First-principles data

1. ordered In0.25Al0.75As in P-43m, #215, +1.5% [001] uniaxial strain: PET-OMAD-S (machine-learned potential) energy relative to the unstrained cell 1.006 meV/atom, uniaxial stress, positive in tension 0.897 GPa
2. W2TiVO8 in Immm, #71, (001) in-plane biaxial strain of -1.2%: PET-OMat-S (machine-learned potential) (remark: not the ground state; doubtful: it relaxed to a cell whose proportions differ from the given one's by over 8%) energy relative to the unstrained cell 5.479 meV/atom, mean in-plane stress, positive in tension -6.503 GPa
3. Ba3AlAs3 in Cmce, #64, +0.75% [010]/[001] shear strain: MACE-MPA-0 (machine-learned potential) energy relative to the unstrained cell 0.092 meV/atom, shear stress 0.119 GPa
4. Sn2HfGeN4 in Cm, #8, +1.5% [100] uniaxial strain: PET-OMat-S (machine-learned potential) energy relative to the unstrained cell 1.500 meV/atom, uniaxial stress, positive in tension 2.007 GPa
5. ZrMo2O8, 2D sheet, biaxial strain ε_∥ = +1%: LDA energy relative to the unstrained cell 1.439 meV/atom, mean in-plane stress, positive in tension 0.839 N/m
6. ZrV3O8 in C2/m, #12, -2% [010] uniaxial strain: PET-OMat-S (machine-learned potential) energy relative to the unstrained cell 3.728 meV/atom, uniaxial stress, positive in tension -5.416 GPa
7. cubic CsO4Cl in F-43m, #216, +2.4% biaxial strain in (001), no Poisson relaxation: PET-MAD-S 1.6 (machine-learned potential) energy relative to the unstrained cell 2.607 meV/atom, mean in-plane stress, positive in tension 0.780 GPa
8. CuGaSTe in I2_12_12_1, #24, (010) in-plane biaxial strain of -0.8%: PET-OMAD-S (machine-learned potential) energy relative to the unstrained cell 0.676 meV/atom, mean in-plane stress, positive in tension -0.593 GPa
9. MgHgZnS3 in P3m1, #156, (0001) in-plane biaxial strain of -2.4%: LDA energy relative to the unstrained cell 8.968 meV/atom, mean in-plane stress, positive in tension -2.689 GPa
10. fcc Cu, (001) in-plane biaxial strain of +2%: EAM (force field) energy relative to the unstrained cell 2.659 meV/atom, mean in-plane stress, positive in tension 1.660 GPa
11. MnFePd3Ni3 in P-4m2, #115, uniaxial [110] strain of +1%, laterally clamped: SevenNet-0 (machine-learned potential) energy relative to the unstrained cell 0.854 meV/atom, uniaxial stress, positive in tension 2.070 GPa
12. cubic KTaO3, (001) in-plane biaxial strain of -1.2%: PET-OMat-S (machine-learned potential) energy relative to the unstrained cell 5.532 meV/atom, mean in-plane stress, positive in tension -5.848 GPa
13. KScCd2F8 in Cm, #8, -1.5% [010] uniaxial strain: MACE-MPA-0 (machine-learned potential) energy relative to the unstrained cell 0.969 meV/atom, uniaxial stress, positive in tension -1.073 GPa
14. ordered Mg0.375Cd0.5Hg0.125Se in Pm, #6, (010) in-plane biaxial strain of +2%: SevenNet-0 (machine-learned potential) energy relative to the unstrained cell 4.635 meV/atom, mean in-plane stress, positive in tension 1.300 GPa
15. Ba2LaCu3O7 in Pmmm, +2% biaxial strain in the (001) plane: PET-MAD-S 1.6 (machine-learned potential) energy relative to the unstrained cell 8.769 meV/atom, mean in-plane stress, positive in tension 4.985 GPa
16. TiO2 in P3_121, #152, +0.8% [1-100] uniaxial strain: MACE-MPA-0 (machine-learned potential) energy relative to the unstrained cell 0.159 meV/atom, uniaxial stress, positive in tension 0.323 GPa
17. Sn2NBr, 2D sheet, uniaxially strained in-plane by +1.6%, normal to a shortest lattice vector: PBE energy relative to the unstrained cell 0.462 meV/atom, uniaxial stress, positive in tension 0.545 N/m
18. ordered In0.25Ga0.75N in Cm, #8, +3% biaxial strain in (100), no Poisson relaxation: PBEsol energy relative to the unstrained cell 26.56 meV/atom, mean in-plane stress, positive in tension 10.72 GPa
19. Hf2S3O in P2_1, #4, +2.4% biaxial strain in (001), no Poisson relaxation: PET-MAD-S 1.6 (machine-learned potential) energy relative to the unstrained cell 15.15 meV/atom, mean in-plane stress, positive in tension 5.127 GPa
20. δ-MoN in P6_3mc, #186, +3% [0001] uniaxial strain: MACE-MPA-0 (machine-learned potential) (remark: doubtful) energy relative to the unstrained cell 18.57 meV/atom, uniaxial stress, positive in tension 20.27 GPa
21. cubic perovskite BaMoO3, (110) in-plane biaxial strain of +3%: MACE-MPA-0 (machine-learned potential) energy relative to the unstrained cell 16.85 meV/atom, mean in-plane stress, positive in tension 6.291 GPa
22. Fe4Ni in Fmmm, -2% biaxial strain in the (001) plane: EAM (force field) energy relative to the unstrained cell 10.72 meV/atom, mean in-plane stress, positive in tension -7.558 GPa
23. skippenite (Bi2Se2Te) in R-3m, +1.6% uniaxial strain along [11-20]: LDA energy relative to the unstrained cell 1.352 meV/atom, uniaxial stress, positive in tension 0.928 GPa
24. CdHgZn2Se4 in P3m1, +1% biaxial strain in the (0001) plane: PET-OMAD-S (machine-learned potential) energy relative to the unstrained cell 1.493 meV/atom, mean in-plane stress, positive in tension 0.913 GPa